beryllium- and tin-codoped wurtzite AlN, with 4.17% and 4.17% of cation sites occupied, respectively (zero external stress, single Al₄₄Be₂Sn₂N₄₈ SQS cell, lowest-lying free (unconstrained) switching path found, 48-f.u. cell) was studied in DFT (LDA) (remark: not checked against measurements), where its transition-state energy for polarization switching, relative to the initial polar state equals 91.6 meV per formula unit.
Within DFT-PBEsol, polar orthorhombic (Pca21) ZrO2 with Ca on 3.12% of the cation sites and Nb on 6.25% of the cation sites (stress-free, one quasi-random Zr29Nb2CaO64 cell, uniform polarization reversal with oxygen crossing the cation planes, through Pbcm) (remark: not checked against measurements) is found to have a transition-state energy for polarization switching, relative to the initial polar state of 129.2 meV per formula unit, an E_reversed − E_initial (dopants fixed in place) of -0.3 meV per formula unit and a Ps along c (ΔP/2) of 66.2 μC cm⁻².
Within HSE06 on r2SCAN+rVV10 geometries, Sc,Cl-codoped polar orthorhombic ZrO₂ (Pca2₁) with Sc on 3.12% of cation sites and Cl on 1.56% of anion sites (zero external stress, single Zr₃₁ScO₆₃Cl SQS cell, lowest-lying free (unconstrained) switching path found, 32-f.u. cell) (remark: not checked against measurements; the saddle is unconfirmed) is found to have a transition-state energy for polarization switching, relative to the initial polar state of 38.5 meV per formula unit.
Within DFT-r2SCAN, Gd,F-codoped polar orthorhombic ZrO₂ (Pca2₁) with Gd on 12.5% of cation sites and F on 6.25% of anion sites (zero external stress, single Zr₂₈Gd₄O₆₀F₄ SQS cell, lowest-lying free (unconstrained) switching path found, 32-f.u. cell) (remark: not checked against measurements) is found to have a transition-state energy for polarization switching, relative to the initial polar state of 40.3 meV per formula unit.